DFT results

## YbRu2Ge2 (I4/mmm), (100) surface plane, 6.3 Å thick film
r²SCAN results
vacuum work function: 4.28 eV

## Zr4NiZn3 (P4/mmm)
r²SCAN results
lattice parameter along the a axis: 3.286 angstrom
unit cell dimension c: 13.21 angstrom
density: 7.219 g cm⁻³
average nearest-neighbor distance ⟨dNN⟩: 2.838 angstrom
shortest nearest-neighbor distance: 2.788 angstrom

## La5YAg4 (P4/mmm), (110) surface plane, 10.6 Å thick film
GGA-PBEsol results
vacuum work function: 2.86 eV

## AgMnO2 (C2/m), (100) surface plane, 10.7 Å thick film
r2SCAN+rVV10 results
remark: not the ground state
conduction band minimum below the vacuum level: 4.30 eV

## Y2Pd3ZnSi4 (P-4m2), substitutional Au on the Pd site (Au_Pd) (4-fold site), 1 out of 12
SevenNet-0 (machine-learned potential) results
ΔE_sub: 0.74 eV

## Zr3TiNb3N8 (R-3m), neutral N monovacancy (V_N) (6-fold site), 30-atom cell, μi = μi(pure element)
GGA-PBEsol results
E_form: 2.81 eV

## magnesium telluride (R-3m), two-dimensional crystal, N = 4 layers
HSE06+D3 results
ionisation energy: 6.06 eV

## ZrTa2WC4 (R3m), (11-20) surface, 7.9 Å film
r²SCAN results
surface energy σ: 3.17 J m-2

## SrCaPdNiAs4 (P1)
r²SCAN results
density: 6.007 g cm⁻³
average nearest-neighbor distance ⟨dNN⟩: 2.611 angstrom
lattice parameter along the a axis: 6.294 angstrom
b: 6.296 angstrom
unit cell dimension c: 8.555 angstrom
avg. distance from Sr to its 15 NNs: 3.340 angstrom

## scheelite-type YVO4 (I41/a), Ge substituting for V, 12.5% Ge
AM05 results
net magnetic moment of the simulation cell (spin only): 0.987 μB
highest spin magnetic moment among all atomic sites: 0.124 μB

## PtPdSi (P4/nmm), substitutional Ga on the Si site (Ga_Si), 1 out of 8
HSE results
N(E) within ~0.4 eV of EF: 0.109 states/eV per atom

## cubic spinel CuRh2O4, neutral Rh monovacancy (V_Rh), 28-atom cell, μi = μi(pure element)
AM05 results
remark: doubtful: it includes the strain energy of another functional's geometry
E_form: 0.91 eV

## W3Mo5N4 (Pmm2), neutral W monovacancy (V_W) (site 1 of 3), 24-atom cell, μi = μi(pure element)
MACE-MPA-0 (machine-learned potential) results
E_form: 0.64 eV

## stannite CZTSe, substitutional B on the Sn site (B_Sn), 1 out of 4
r²SCAN results
lattice parameter along the a axis: 5.582 angstrom
unit cell dimension c: 11.31 angstrom
average distance from the impurity site to the 4 nearest atoms: 2.131 angstrom
relative change in volume per atom: -4.715 %

## K2SnHfSe4 (P2/m), substitutional Ga on the Sn site (Ga_Sn), 1 out of 4
GGA-PBEsol results
remark: doubtful
ΔE_sub: 0.28 eV

## NpAsS (P4/nmm), (100) surface plane, 9.5 Å thick film
PET-OMat-S (machine-learned potential) results
surface energy σ: 1.04 J m-2

## wolframite-type InVO4 (P2/c), (001) surface, 7.4 Å film
N12 results
remark: doubtful: it includes the strain energy of another functional's geometry
surface energy σ: 0.94 J m-2

## NiPt (P3m1), (11-20) surface plane, 6.7 Å thick film
HSE results
remark: doubtful
vacuum work function: 4.67 eV

## SrZn2AlSi (I4mm), (100) surface, 6.4 Å film
SG4 results
remark: doubtful: it includes the strain energy of another functional's geometry
surface energy σ: 1.09 J m-2

## silver thioarsenate (Pmn2_1), substitutional vanadium on the Ag site (site 2 of 2), 1 out of 12
RS-DDH results
calculated widest band gap in the vicinity of the Fermi level: 0.779 eV
calculated E_LUMO − E_HOMO: 0.779 eV

## CuPbF6 (R-3)
r²SCAN results
N(E) within ~0.2 eV of EF: 0.344 states/eV per atom
near-EF spin polarization: -99.66 %
highest spin magnetic moment among all atomic sites: 0.867 μB

## Pd2PtAgO6 (Cmmm)
r²SCAN results
avg. distance from Pd to its 4 NNs: 2.020 angstrom

## HgTeSe2 (C2/m), neutral Hg-on-Te antisite, 36-atom cell, from the pure elements
DFT-LDA results
remark: doubtful: it includes the strain energy of another functional's geometry
E_form: 0.02 eV

## MgZrN2 (I4_1/amd), (101) surface plane, 4.0 Å thick film
HISS results
calculated band-gap energy: 3.34 eV

## Ta4Nb4CN3 (P3m1)
HSE12s results
N(E) within ~0.4 eV of EF: 0.351 states/eV per atom

## Na2AcYSe4 (P2/m), neutral Se vacancy (next to 2 Ac, 3 Na and 1 Y), 32-atom cell
GGA-PBEsol results
remark: doubtful
net magnetic moment of the simulation cell (spin only): 0.327 μB
highest spin magnetic moment among all atomic sites: 0.028 μB

## BiF2Cl (Cmcm)
HSEsol results
calculated band-gap energy: 4.45 eV

## BaMn2PAs (I4mm), (100) surface plane, 5.7 Å thick film
MACE-MPA-0 (machine-learned potential) results
surface energy σ: 1.11 J m-2

## BeCd3S4 (I-42m), (100) surface plane, 14.0 Å thick film
r2SCAN+rVV10 results
calculated min. direct gap: 1.031 eV

## Sc2HfIn (P4/mmm), substitutional Lu on the Sc site (Lu_Sc), 1 out of 16
HISS results
N(E) within ~0.4 eV of EF: 0.724 states/eV per atom

## NbRh (P4/mmm), (101) surface plane, 11.4 Å thick film
WC results
remark: doubtful: it includes the strain energy of another functional's geometry
surface energy σ: 2.42 J m-2

## Ge4SSe3 (P2_1/m), two-dimensional crystal, N = 3 layers
rVV10 results
conduction band minimum below the vacuum level: 3.77 eV